Formula, Space group, Functional, Result
Ta2RuNiSn2, I-42d, MACE-MPA-0 (machine-learned potential), elastic constant C44 49.44 GPa; Poisson's ratio (Hill average) 0.361; longitudinal speed of sound in a polycrystal 4.819 km/s; transverse speed of sound in a polycrystal 2.247 km/s; elastic Debye temperature 283.4 K
CuScO2, "C2/m, No. 12", GGA-PBEsol, elastic constant C44 18.78 GPa; highest zone-centre vibration of the computed cell 693.2 cm⁻¹; Poisson's ratio (Hill average) 0.359; longitudinal speed of sound in a polycrystal 6.738 km/s; transverse speed of sound in a polycrystal 3.159 km/s; elastic Debye temperature 454.9 K